Relaxed structures from a DFT study of these cases:
- an O vacancy with added 2 H near the interface of Al2O3 on GaN(0001)
- an O vacancy near the interface of Al2O3 on GaN(0001)

They can include metastable forms and reference structures, such as a clean host or a free molecule. Learned potentials proposed many of the starting structures, and made any amorphous part.

A periodic cell (Al52Ga75H6N75O78, charge +2), relaxed in r2SCAN:
286
Lattice="11.4785 0 0 -0.4415 11.47 0 -0.3313 -0.3754 23.6772" pbc="T T T"
N 7.86 5.497 0.042
N 0.793 10.087 0.046
N 8.74 2.457 0.125
N 2.529 4.004 0.066
N 10.953 4.782 0.132
N 6.538 0.17 0.231
N 0.335 1.686 0.196
N 4.745 6.265 0.183
N 6.958 8.553 0.152
N 3.896 9.36 0.19
N 1.681 7.06 0.256
N 10.041 7.832 0.305
N 9.153 10.89 0.298
Ga 5.159 1.48 0.668
Ga 2.156 2.197 0.699
Ga 7.354 3.739 0.682
Ga 2.543 10.628 0.748
Ga 10.476 3.006 0.78
Ga 4.31 4.465 0.754
Ga 1.227 5.24 0.802
Ga 9.575 6.001 0.811
Ga 6.555 6.75 0.779
Ga 3.475 7.571 0.83
Ga 0.341 8.354 0.841
Ga 5.663 9.826 0.825
Ga 10.966 11.337 0.807
Ga 8.296 0.73 0.861
Ga 8.678 9.084 0.895
N 5.187 1.438 2.659
N 2.115 2.199 2.672
N 10.505 2.968 2.73
N 7.396 3.727 2.678
N 4.31 4.484 2.715
N 1.232 5.258 2.745
N 6.534 6.784 2.737
N 2.543 10.619 2.709
N 10.957 11.37 2.748
N 8.289 0.688 2.786
N 9.614 6.009 2.759
N 3.439 7.559 2.765
N 0.357 8.325 2.776
N 8.724 9.087 2.816
N 5.649 9.851 2.762
Ga 3.436 0.932 3.336
Ga 5.642 3.209 3.33
Ga 6.507 0.18 3.364
Ga 0.357 1.692 3.358
Ga 8.727 2.482 3.368
Ga 2.552 3.972 3.357
Ga 10.946 4.746 3.386
Ga 7.843 5.495 3.363
Ga 4.767 6.268 3.355
Ga 1.675 7.037 3.395
Ga 10.06 7.798 3.388
Ga 6.957 8.565 3.406
Ga 3.872 9.355 3.37
Ga 0.8 10.107 3.401
Ga 9.182 10.879 3.401
N 6.522 0.172 5.317
N 3.431 0.923 5.3
N 0.353 1.681 5.324
N 8.743 2.463 5.327
N 5.649 3.213 5.296
N 2.547 3.974 5.323
N 10.948 4.742 5.347
N 7.854 5.508 5.319
N 4.769 6.28 5.313
N 1.671 7.03 5.35
N 10.067 7.796 5.342
N 3.875 9.35 5.325
N 0.791 10.094 5.348
N 6.972 8.579 5.352
N 9.192 10.87 5.354
Ga 8.292 0.673 5.947
Ga 5.191 1.435 5.941
Ga 7.41 3.729 5.947
Ga 4.325 4.491 5.915
Ga 6.539 6.787 5.947
Ga 3.445 7.559 5.938
Ga 2.115 2.188 5.956
Ga 10.511 2.954 5.962
Ga 1.23 5.248 5.979
Ga 9.615 6.017 5.963
Ga 0.348 8.31 5.975
Ga 8.752 9.077 5.968
Ga 5.643 9.86 5.956
Ga 2.551 10.617 5.967
Ga -0.52 11.371 5.988
N 8.3 0.66 7.906
N 5.179 1.433 7.896
N 2.113 2.181 7.925
N 10.519 2.942 7.934
N 7.42 3.729 7.906
N 4.329 4.501 7.87
N 9.613 6.014 7.927
N 6.555 6.805 7.901
N 3.448 7.567 7.894
N 0.354 8.294 7.935
N 8.78 9.069 7.926
N 5.649 9.87 7.913
N 2.54 10.608 7.927
N -0.059 -0.117 7.964
N 1.224 5.241 7.975
Ga 6.524 0.193 8.542
Ga 8.739 2.438 8.525
Ga 5.643 3.214 8.49
Ga 2.593 3.953 8.507
Ga 4.784 6.292 8.473
Ga 1.698 7.056 8.534
Ga 6.995 8.605 8.514
Ga 3.881 9.356 8.53
Ga 9.188 10.862 8.54
Ga 3.431 0.907 8.572
Ga 0.36 1.669 8.577
Ga 10.897 4.733 8.551
Ga 7.848 5.516 8.553
Ga 10.084 7.777 8.595
Ga 0.81 10.044 8.608
N 5.631 3.229 10.429
N 4.806 6.313 10.409
N 6.508 0.248 10.497
N 3.4 0.895 10.542
N 8.743 2.444 10.473
N 2.612 3.952 10.497
N 7.82 5.518 10.531
N 1.738 7.009 10.519
N 7.02 8.664 10.463
N 3.872 9.375 10.48
N 9.214 10.871 10.5
N 0.356 1.642 10.588
N 10.878 4.73 10.576
N 10.095 7.737 10.568
N 0.816 9.954 10.617
Ga 1.224 5.212 10.821
Ga 7.39 3.702 11.038
Ga 4.398 4.549 11.022
Ga 5.653 9.925 11.046
Ga 10.47 2.908 11.121
Ga 6.531 6.872 11.062
Ga 3.518 7.587 11.057
Ga 8.812 9.099 11.097
Ga -0.487 11.269 11.075
Ga 8.291 0.665 11.169
Ga 5.152 1.493 11.153
Ga 2.131 2.184 11.178
Ga 2.548 10.586 11.224
Ga 9.531 6.016 11.271
Ga 0.376 8.128 11.386
H 8.394 0.617 12.707
O 1.266 4.915 12.808
O 6.589 7.392 12.842
O 7.274 3.341 12.863
H 2.187 4.606 12.876
O 4.69 4.729 12.913
O 3.929 7.559 12.867
O 5.364 10.06 12.867
O 4.782 1.841 12.957
O 1.829 2.444 13.037
O 9.138 8.976 12.97
O 10.371 2.951 13.084
O 2.532 10.813 13.136
O -0.307 10.912 13.059
O 9.065 6.158 13.153
H 11.126 0.204 13.407
Al 5.569 3.253 13.745
Al 8.137 7.673 13.668
Al 5.32 8.456 13.797
Al 8.671 2.894 13.894
Al 0.434 3.496 13.853
Al 4.114 6.121 13.865
Al 0.879 6.455 13.871
Al 4.195 10.965 13.921
Al 10.385 9.223 14.317
Al 1.198 11.116 14.429
Al 2.833 2.343 14.527
O -0.216 5.211 14.747
O 2.483 6.149 14.653
O 8.611 1.341 14.802
Al 9.369 5.738 14.926
O 6.967 8.646 14.854
O 4.116 3.498 15.007
O 4.304 9.485 14.966
O 5.486 0.529 15.073
O 5.08 6.876 15.08
O 9.667 7.67 15.112
O 0.595 9.519 15.149
O 0.336 0.722 15.202
O 6.654 3.001 15.219
O 8.972 4.034 15.157
O 2.98 0.705 15.27
O 1.352 3.079 15.339
O 9.35 10.316 15.31
Al 10.055 0.566 15.532
Al 6.981 1.218 15.647
O 7.553 5.982 15.651
Al 7.863 9.67 16.011
Al 6.489 7.328 16.141
Al 7.443 4.259 16.272
Al 2.533 6.546 16.39
Al 4.474 0.869 16.574
Al -0.052 5.186 16.602
O 7.208 11.139 16.619
Al 0.632 2.047 16.696
Al 4.312 3.953 16.73
O 0.788 6.741 16.654
O 2.659 8.256 16.733
Al 4.11 9.221 16.659
Al 0.929 8.847 16.842
O 10.314 1.628 16.867
O 9.805 5.844 16.89
Al 9.561 7.605 17.084
O 7.925 8.273 17.092
O 6.131 1.504 17.26
O 3.777 2.379 17.338
O 5.898 4.546 17.345
O 3.176 5.227 17.347
O 5.333 8.088 17.352
O 10.704 8.908 17.415
O 0.186 3.707 17.498
O 3.994 10.78 17.495
O 8.489 3.882 17.753
Al 7.094 0.41 18.147
O 1.47 1.376 18.107
Al 9.459 2.498 18.102
O 1.497 9.779 18.406
Al 9.05 5.372 18.719
O 8.471 1.204 18.801
O 9.645 7.177 18.965
Al 3.366 2.344 19.075
Al 5.056 7.69 19.068
Al 10.287 9.379 19.097
Al 1.547 -0.051 19.154
Al 5.888 4.657 19.194
O 8.68 10.139 19.337
O 5.898 10.801 19.297
O -0.633 11.068 19.284
Al 0.333 3.511 19.377
O 2.17 3.688 19.376
O 10.691 4.971 19.439
Al 2.901 5.352 19.371
O 4.622 6.013 19.368
O 1.614 6.646 19.381
O 3.714 8.81 19.412
Al 4.089 10.641 19.403
O 10.553 2.256 19.482
O 3.381 0.583 19.583
Al 1.905 8.448 19.642
Al 9.874 0.54 19.707
O 4.863 3.265 19.684
O 7.524 5.21 19.709
Al -0.245 6.675 19.837
O 6.487 8.102 19.935
Al 7.122 9.688 19.878
O 0.064 8.497 20.059
O 1.576 -0.311 21.112
O 6.741 2.075 21.35
O 0.532 3.65 21.297
O 3.029 5.175 21.294
O 3.953 10.606 21.331
O 9.34 0.642 21.427
O 3.394 2.286 21.497
O 5.794 4.787 21.536
O 2.009 8.621 21.461
Al 5.262 2.945 21.58
O 8.956 3.86 21.582
O 10.758 6.322 21.562
O 7.253 9.758 21.641
Al 3.141 0.448 21.682
Al 7.594 5.138 21.669
O 8.013 6.927 21.725
O 4.816 7.641 21.732
O 10.025 9.271 21.753
Al 0.463 9.59 21.787
Al 8.348 2.139 21.924
Al 2.232 3.66 21.852
Al 10.599 4.518 21.934
Al 6.622 8.073 21.897
Al 4.466 5.901 22.008
Al 3.636 8.986 22.017
Al 9.614 7.536 22.164
Al 8.767 10.486 22.162
H 6.249 -0.234 22.887
H -0.024 1.289 22.852
H 1.352 6.715 22.913
N 3.087 0.514 23.643
N 5.257 2.865 23.643

A periodic cell (Al52Ga75H6N75O78, charge +2), relaxed in r2SCAN:
286
Lattice="11.4785 0 0 -0.4415 11.47 0 -0.3313 -0.3754 23.6772" pbc="T T T"
N 7.854 5.497 0.041
N 0.791 10.086 0.049
N 8.735 2.458 0.122
N 2.523 4.005 0.074
N 10.949 4.783 0.132
N 6.535 0.17 0.232
N 0.332 1.687 0.195
N 4.743 6.264 0.182
N 6.955 8.554 0.151
N 3.894 9.359 0.188
N 1.677 7.059 0.258
N 10.036 7.832 0.305
N 9.151 10.891 0.296
Ga 5.156 1.48 0.671
Ga 2.154 2.195 0.701
Ga 7.349 3.737 0.681
Ga 2.542 10.626 0.749
Ga 10.473 3.006 0.777
Ga 4.307 4.464 0.754
Ga 1.222 5.24 0.804
Ga 9.571 6.001 0.81
Ga 6.552 6.752 0.777
Ga 3.473 7.571 0.828
Ga 0.337 8.353 0.842
Ga 5.66 9.827 0.824
Ga 10.964 11.337 0.806
Ga 8.293 0.731 0.858
Ga 8.676 9.086 0.893
N 5.187 1.438 2.662
N 2.115 2.198 2.673
N 10.506 2.967 2.729
N 7.397 3.726 2.679
N 4.31 4.484 2.715
N 1.231 5.257 2.748
N 6.535 6.784 2.736
N 2.543 10.619 2.711
N 10.957 11.37 2.745
N 8.289 0.688 2.784
N 9.614 6.01 2.76
N 3.439 7.559 2.763
N 0.356 8.325 2.776
N 8.724 9.088 2.814
N 5.649 9.851 2.762
Ga 3.435 0.932 3.339
Ga 5.642 3.209 3.329
Ga 6.509 0.18 3.364
Ga 0.358 1.691 3.357
Ga 8.729 2.48 3.366
Ga 2.552 3.969 3.357
Ga 10.945 4.744 3.386
Ga 7.843 5.495 3.361
Ga 4.767 6.268 3.352
Ga 1.676 7.038 3.392
Ga 10.059 7.799 3.389
Ga 6.957 8.567 3.403
Ga 3.872 9.355 3.369
Ga 0.8 10.109 3.399
Ga 9.184 10.881 3.398
N 6.527 0.173 5.318
N 3.432 0.924 5.303
N 0.358 1.677 5.321
N 8.748 2.46 5.327
N 5.652 3.213 5.295
N 2.551 3.97 5.323
N 7.858 5.508 5.32
N 4.771 6.28 5.31
N 1.676 7.032 5.345
N 10.07 7.799 5.346
N 6.976 8.581 5.349
N 3.875 9.351 5.324
N 0.794 10.098 5.345
N 10.952 4.738 5.351
N 9.197 10.873 5.351
Ga 5.193 1.435 5.939
Ga 7.415 3.725 5.939
Ga 4.328 4.49 5.913
Ga 6.539 6.791 5.937
Ga 3.448 7.561 5.935
Ga 8.298 0.67 5.951
Ga 2.114 2.185 5.964
Ga 10.518 2.943 5.961
Ga 1.241 5.249 5.97
Ga 9.62 6.017 5.956
Ga 0.357 8.316 5.969
Ga 8.753 9.086 5.967
Ga 5.644 9.862 5.95
Ga 2.551 10.618 5.972
Ga -0.517 11.371 5.994
N 8.31 0.657 7.911
N 5.185 1.435 7.893
N 2.11 2.178 7.936
N 10.535 2.923 7.935
N 7.429 3.726 7.901
N 4.335 4.502 7.869
N 9.626 6.012 7.933
N 6.556 6.81 7.893
N 3.454 7.568 7.89
N 0.369 8.305 7.926
N 8.78 9.083 7.93
N 5.651 9.87 7.904
N 2.54 10.611 7.93
N -0.056 -0.12 7.964
N 1.242 5.243 7.965
Ga 6.53 0.19 8.535
Ga 8.751 2.435 8.522
Ga 5.649 3.214 8.482
Ga 2.602 3.947 8.509
Ga 10.928 4.713 8.51
Ga 7.842 5.518 8.517
Ga 4.787 6.294 8.471
Ga 1.704 7.061 8.53
Ga 6.994 8.612 8.508
Ga 3.883 9.359 8.526
Ga 3.436 0.908 8.576
Ga 0.367 1.643 8.621
Ga 10.099 7.8 8.555
Ga 0.806 10.056 8.635
Ga 9.207 10.872 8.576
N 5.648 3.237 10.421
N 4.816 6.313 10.409
N 6.514 0.243 10.483
N 3.413 0.902 10.542
N 8.756 2.445 10.471
N 2.625 3.946 10.5
N 10.915 4.702 10.541
N 7.825 5.53 10.519
N 1.746 7.011 10.514
N 10.117 7.765 10.537
N 7.011 8.668 10.457
N 3.876 9.375 10.472
N 9.228 10.879 10.54
N 0.36 1.608 10.639
N 0.812 9.963 10.619
Ga 1.251 5.215 10.824
Ga 7.404 3.695 11.009
Ga 4.408 4.549 11.024
Ga 9.591 6.015 11.011
Ga 5.169 1.493 11.139
Ga 10.484 2.884 11.139
Ga 6.529 6.894 11.067
Ga 3.524 7.59 11.054
Ga 8.798 9.101 11.083
Ga 5.645 9.933 11.053
Ga 8.29 0.661 11.171
Ga 2.136 2.176 11.195
Ga 2.546 10.588 11.213
Ga -0.493 11.231 11.297
Ga 0.401 8.151 11.399
H 8.298 0.695 12.71
O 1.267 4.927 12.81
O 4.871 1.871 12.93
O 7.34 3.54 12.876
H 2.183 4.605 12.886
O 4.699 4.75 12.913
O 6.603 7.384 12.864
O 3.932 7.56 12.864
O 9.111 8.931 12.931
O 5.35 10.057 12.874
H 8.159 5.4 13.038
O 1.85 2.47 13.054
O 10.367 2.995 13.091
O -0.288 10.706 13.131
O 2.538 10.826 13.103
O 8.887 6.037 13.199
Al 5.573 3.286 13.746
Al 8.113 7.742 13.746
Al 5.301 8.465 13.809
Al 8.679 2.906 13.918
Al 0.439 3.508 13.857
Al 4.108 6.13 13.873
Al 0.877 6.476 13.876
Al 4.163 10.971 13.936
Al 10.431 9.361 14.179
Al 1.124 11.088 14.336
Al 2.818 2.348 14.565
O -0.237 5.235 14.742
O 2.481 6.163 14.66
O 8.631 1.339 14.778
O 6.946 8.671 14.881
O 4.124 3.508 15.002
O 4.274 9.48 14.971
O 5.518 0.511 15.056
Al 9.359 5.755 15.06
O 5.083 6.884 15.084
O 9.604 7.642 15.051
O 0.417 0.74 15.239
O 3.033 0.696 15.227
O 6.682 2.993 15.187
O 8.972 4.043 15.188
O 0.615 9.5 15.172
O 9.357 10.315 15.287
Al 10.13 0.568 15.421
O 1.349 3.116 15.361
Al 7.006 1.197 15.632
O 7.532 5.971 15.709
Al 7.889 9.689 16.023
Al 6.478 7.342 16.167
Al 7.425 4.235 16.303
Al 2.529 6.549 16.403
Al 4.487 0.865 16.542
Al -0.031 5.165 16.602
O 7.196 11.137 16.622
Al 0.632 2.02 16.696
Al 4.305 3.95 16.732
O 0.791 6.718 16.667
Al 4.098 9.227 16.668
O 10.314 1.594 16.826
O 2.655 8.252 16.77
Al 0.929 8.877 16.841
O 9.824 5.852 16.902
Al 9.559 7.612 17.111
O 7.929 8.282 17.097
O 6.137 1.52 17.235
O 3.768 2.369 17.308
O 3.175 5.223 17.348
O 5.889 4.518 17.357
O 5.325 8.095 17.365
O 10.703 8.905 17.425
O 0.144 3.681 17.503
O 3.998 10.791 17.496
O 8.498 3.877 17.762
Al 7.088 0.425 18.139
O 1.491 1.408 18.145
Al 9.485 2.486 18.063
O 1.493 9.794 18.417
Al 9.044 5.356 18.743
O 8.473 1.21 18.783
Al 3.309 2.329 19.028
O 9.634 7.162 18.974
Al 5.048 7.694 19.081
Al 10.296 9.399 19.101
Al 1.549 -0.044 19.174
Al 5.867 4.643 19.209
O 8.683 10.142 19.344
O 5.899 10.818 19.299
O -0.632 11.085 19.284
Al 0.323 3.503 19.383
O 2.152 3.698 19.369
Al 2.895 5.35 19.379
O 4.615 6.015 19.372
O 1.612 6.649 19.389
O 3.712 8.82 19.422
Al 4.091 10.652 19.406
O 10.549 2.248 19.472
O 10.69 4.966 19.454
O 3.378 0.585 19.595
Al 1.902 8.452 19.642
Al 9.863 0.545 19.701
O 4.821 3.257 19.675
O 7.509 5.201 19.714
Al -0.247 6.675 19.839
O 6.485 8.111 19.935
Al 7.119 9.698 19.877
O 0.058 8.499 20.059
O 1.571 -0.309 21.122
O 6.73 2.083 21.343
O 0.526 3.638 21.304
O 3.02 5.172 21.299
O 3.954 10.611 21.337
O 9.33 0.645 21.423
O 3.384 2.285 21.523
O 5.781 4.78 21.527
O 2.005 8.624 21.462
Al 5.24 2.936 21.57
O 8.95 3.862 21.582
O 10.758 6.324 21.566
O 7.25 9.761 21.641
Al 3.139 0.451 21.688
Al 7.584 5.134 21.67
O 8.008 6.924 21.724
O 4.813 7.639 21.729
O 10.023 9.273 21.756
Al 0.46 9.589 21.793
Al 8.338 2.141 21.918
Al 2.225 3.657 21.861
Al 10.595 4.519 21.932
Al 6.62 8.075 21.894
Al 4.46 5.899 22.007
Al 3.633 8.988 22.014
Al 9.609 7.536 22.163
Al 8.764 10.489 22.159
H 6.244 -0.233 22.888
H -0.024 1.291 22.851
H 1.346 6.712 22.915
N 5.254 2.863 23.645
N 3.084 0.511 23.65

A periodic cell (Al52Ga75H6N75O78, charge +4), relaxed in HSE06:
286
Lattice="11.4785 0 0 -0.4415 11.47 0 -0.3313 -0.3754 23.6772" pbc="T T T"
N 8.749 2.485 0.123
N 2.526 4.02 0.051
N 7.875 5.525 0.058
N 0.803 10.115 0.058
N 6.548 0.194 0.248
N 0.341 1.71 0.208
N 10.963 4.808 0.179
N 4.764 6.292 0.196
N 6.977 8.584 0.166
N 3.921 9.387 0.227
N 1.694 7.08 0.267
N 10.064 7.857 0.282
N 9.174 10.924 0.279
Ga 5.173 1.504 0.686
Ga 2.162 2.218 0.706
Ga 7.364 3.763 0.694
Ga 4.313 4.486 0.746
Ga 10.479 3.019 0.799
Ga 1.249 5.26 0.819
Ga 9.582 6.04 0.829
Ga 6.568 6.781 0.792
Ga 3.488 7.592 0.841
Ga 0.355 8.376 0.844
Ga 2.555 10.649 0.766
Ga 10.976 11.361 0.818
Ga 8.307 0.752 0.857
Ga 8.702 9.114 0.882
Ga 5.686 9.852 0.853
N 5.185 1.451 2.673
N 2.11 2.21 2.678
N 10.498 2.977 2.742
N 7.395 3.737 2.688
N 4.303 4.493 2.713
N 6.53 6.794 2.749
N 2.54 10.628 2.729
N 8.287 0.7 2.784
N 1.231 5.267 2.759
N 9.611 6.028 2.772
N 3.434 7.565 2.776
N 0.353 8.334 2.782
N 8.726 9.097 2.81
N 5.651 9.86 2.783
N 10.954 11.38 2.759
Ga 3.431 0.946 3.338
Ga 5.636 3.223 3.331
Ga 6.507 0.191 3.365
Ga 0.354 1.705 3.361
Ga 8.721 2.488 3.376
Ga 2.55 3.977 3.362
Ga 10.94 4.755 3.384
Ga 7.838 5.504 3.365
Ga 4.76 6.272 3.357
Ga 1.67 7.046 3.4
Ga 10.057 7.813 3.396
Ga 6.958 8.573 3.406
Ga 3.871 9.358 3.372
Ga 0.793 10.113 3.405
Ga 9.173 10.89 3.392
N 6.504 0.167 5.321
N 3.415 0.928 5.308
N 0.336 1.686 5.328
N 8.725 2.457 5.342
N 5.63 3.215 5.302
N 2.529 3.966 5.33
N 10.929 4.735 5.346
N 7.837 5.504 5.323
N 4.744 6.271 5.325
N 3.859 9.334 5.332
N 9.165 10.868 5.347
N 1.649 7.025 5.365
N 10.05 7.796 5.363
N 6.951 8.572 5.358
N 0.771 10.088 5.366
Ga 8.268 0.664 5.947
Ga 5.181 1.435 5.929
Ga 7.39 3.726 5.942
Ga 4.3 4.481 5.922
Ga 6.516 6.777 5.937
Ga 3.421 7.547 5.937
Ga 5.622 9.857 5.947
Ga 2.545 10.615 5.936
Ga 11.366 -0.093 5.957
Ga 2.093 2.186 5.964
Ga 10.492 2.952 5.967
Ga 1.208 5.232 5.968
Ga 9.597 6.002 5.951
Ga 0.332 8.301 5.979
Ga 8.723 9.081 5.955
N 11.361 -0.117 7.928
N 8.26 0.631 7.915
N 5.171 1.421 7.891
N 7.387 3.716 7.909
N 4.282 4.477 7.889
N 9.587 5.983 7.922
N 6.513 6.777 7.899
N 3.397 7.532 7.921
N 8.721 9.065 7.925
N 5.602 9.852 7.916
N 2.536 10.598 7.897
N 2.077 2.164 7.954
N 10.491 2.932 7.951
N 1.188 5.207 7.964
N 0.327 8.276 7.998
Ga 6.487 0.167 8.549
Ga 3.427 0.895 8.524
Ga 8.703 2.414 8.5
Ga 5.612 3.201 8.476
Ga 2.541 3.946 8.542
Ga 7.82 5.499 8.538
Ga 4.748 6.261 8.466
Ga 1.66 6.968 8.521
Ga 9.997 7.754 8.519
Ga 6.933 8.577 8.49
Ga 3.842 9.324 8.513
Ga 0.785 10.104 8.495
Ga 9.156 10.85 8.547
Ga 0.312 1.641 8.58
Ga 10.884 4.719 8.585
N 8.686 2.39 10.442
N 5.6 3.212 10.43
N 4.731 6.278 10.419
N 6.922 8.599 10.437
N 6.442 0.193 10.54
N 3.417 0.858 10.499
N 2.56 3.923 10.539
N 7.793 5.506 10.526
N 10.01 7.728 10.536
N 3.814 9.292 10.491
N 0.811 10.044 10.487
N 9.168 10.827 10.524
N 0.296 1.573 10.624
N 10.836 4.701 10.591
N 1.629 6.916 10.664
Ga 0.31 8.256 10.782
Ga 7.376 3.683 10.977
Ga 4.344 4.511 11.035
Ga 3.429 7.506 11.009
Ga 8.677 9.059 11.048
Ga 5.118 1.495 11.125
Ga 2.105 2.116 11.06
Ga 10.402 2.877 11.08
Ga 6.469 6.813 11.052
Ga 5.596 9.856 11.059
Ga 8.243 0.631 11.18
Ga 1.149 5.071 11.184
Ga 2.547 10.57 11.159
Ga -0.559 11.185 11.206
Ga 9.513 5.979 11.281
H 8.282 0.561 12.727
O 7.316 3.338 12.815
O 1.966 1.842 12.94
O 1.039 4.334 12.934
O 4.851 4.803 12.858
O 6.449 7.255 12.854
O 8.782 8.894 12.9
O 5.284 9.853 12.889
O 4.671 2.091 12.988
O 10.279 2.728 13.013
O 3.694 7.357 13.003
O -0.22 10.273 13.071
O 2.58 10.703 13.089
O 9.127 6.161 13.159
H 2.941 7.769 13.443
Al 0.462 2.495 13.642
Al 5.711 3.404 13.664
Al 7.989 7.494 13.716
Al 8.69 2.931 13.866
Al 5.307 8.288 13.882
Al 10.053 9.334 14.028
Al 4.181 10.764 13.959
Al 1.13 11.211 14.143
Al 3.248 2.237 14.163
Al 4.094 5.731 14.159
O 0.181 0.893 14.531
Al 1.187 4.815 14.569
O 8.543 1.425 14.825
O 2.461 5.956 14.928
O 6.89 8.621 14.856
O 5.423 0.507 14.962
O 4.079 3.806 14.952
Al 9.502 5.807 14.952
O 4.191 9.335 15.002
O 8.953 4.112 15.09
O 5.068 6.809 15.113
O 9.699 7.817 15.063
H 1.931 9.334 15.109
O 2.966 0.797 15.2
O 1.35 3.099 15.152
O 6.59 3.071 15.202
O 9.311 10.422 15.223
Al 10.074 0.681 15.319
O -0.252 5.374 15.264
O 1.11 9.764 15.396
O 7.565 6.082 15.482
Al 6.904 1.237 15.588
Al 7.829 9.714 15.931
Al 7.486 4.335 16.209
Al 6.498 7.34 16.18
Al 4.401 0.867 16.53
O 7.084 11.133 16.513
Al 2.403 6.536 16.638
O 10.541 1.716 16.663
Al 4.118 9.191 16.747
Al 0.811 2.269 16.758
Al 4.354 4.019 16.759
O 2.669 8.232 16.83
O 9.588 6.04 16.978
Al -0.23 5.391 17.087
O 0.714 6.898 17.111
Al 9.589 7.813 17.057
O 7.925 8.364 17.058
Al 0.971 8.918 17.081
O 6.073 1.506 17.185
O 3.769 2.439 17.275
O 5.955 4.642 17.327
O 5.357 8.075 17.389
O 10.712 9.125 17.423
O 0.408 3.812 17.514
O 3.192 5.227 17.485
O 3.99 10.793 17.467
O 8.568 3.925 17.684
Al 9.539 2.505 17.923
Al 7.087 0.429 18.057
O 1.534 1.388 18.083
O 1.583 9.83 18.528
O 8.556 1.191 18.564
Al 9.004 5.506 18.694
Al 3.406 2.376 19.049
O 9.704 7.4 19.019
O 10.796 5.161 19.124
Al 5.105 7.726 19.128
Al 1.57 -0.002 19.211
Al 5.919 4.708 19.21
Al 10.27 9.392 19.188
O 5.913 10.88 19.272
O -0.609 11.109 19.337
O 10.568 2.334 19.36
Al 0.362 3.579 19.394
O 4.679 6.056 19.421
O 3.778 8.861 19.427
O 8.682 10.227 19.369
Al 4.108 10.694 19.416
O 2.201 3.678 19.475
Al 2.973 5.353 19.463
O 1.722 6.68 19.529
O 3.42 0.636 19.573
O 4.872 3.324 19.642
Al 9.873 0.585 19.651
O 7.552 5.271 19.692
Al 1.994 8.481 19.744
Al -0.174 6.78 19.831
Al 7.125 9.781 19.906
O 6.537 8.178 19.952
O 0.151 8.562 20.105
O 1.618 -0.247 21.141
O 6.765 2.147 21.32
O 0.503 3.752 21.266
O 3.092 5.176 21.336
O 3.988 10.656 21.341
O 9.337 0.713 21.374
O 3.445 2.314 21.524
O 5.831 4.816 21.532
O 10.723 6.31 21.491
O 2.066 8.691 21.529
Al 5.279 2.982 21.605
O 8.983 3.912 21.577
Al 3.181 0.489 21.723
Al 7.615 5.176 21.709
O 8.019 6.961 21.733
O 4.85 7.684 21.741
O 10.037 9.31 21.716
O 7.257 9.826 21.664
Al 2.245 3.676 21.827
Al 0.503 9.647 21.806
Al 8.357 2.189 21.925
Al 6.651 8.127 21.914
Al 10.598 4.558 22.018
Al 4.514 5.938 22.029
Al 9.627 7.567 22.137
Al 3.691 9.044 22.065
Al 8.791 10.547 22.137
H 6.256 -0.222 22.907
H -0.023 1.306 22.867
H 1.378 6.732 22.926
N 3.102 0.537 23.67
N 5.275 2.889 23.654
